Task: estimate the PET-MAD-S 1.6 (machine-learned potential) result for Zr₂VC₃ (Immm).
Answer: isotropic shear modulus μ (Hill approximation) 155.9 GPa, VRH-averaged elastic modulus E 381.9 GPa, Poisson's ratio from the Hill-averaged bulk and shear moduli 0.225, aggregate compressional wave velocity VP 8.311 km s⁻¹, transverse sound velocity vt of the polycrystalline aggregate 4.951 km s⁻¹ and Debye temperature derived from elastic moduli 718.2 K

Q: What does PET-MAD-S 1.6+D3(BJ) (machine-learned potential) give for Ba₂AuP (R3̄m)?
A: The isotropic shear modulus μ (Hill approximation) is 18.07 GPa, the VRH-averaged elastic modulus E is 46.27 GPa, the elastic modulus C11 is 61.95 GPa, the elastic modulus C12 is 20.61 GPa, the elastic modulus C13 is 26.43 GPa and the elastic modulus C33 is 46.86 GPa.

Q: What does r²SCAN give for In4PAs2Sb (I-4)?
A: The isotropic shear modulus μ (Hill approximation) is 28.19 GPa, the VRH-averaged elastic modulus E is 72.39 GPa, the elastic modulus C11 is 80.71 GPa, the elastic modulus C12 is 43.32 GPa and the elastic modulus C13 is 43.49 GPa.

Q: What does PET-MAD-S 1.6 (machine-learned potential) give for SrMg₂Zn₂ (I4/mmm)?
A: The isotropic shear modulus μ (Hill approximation) is 16.24 GPa, the VRH-averaged elastic modulus E is 42.48 GPa, the elastic modulus C11 is 44.13 GPa, the elastic modulus C12 is 32.67 GPa, the elastic modulus C13 is 31.44 GPa and the elastic modulus C33 is 52.95 GPa.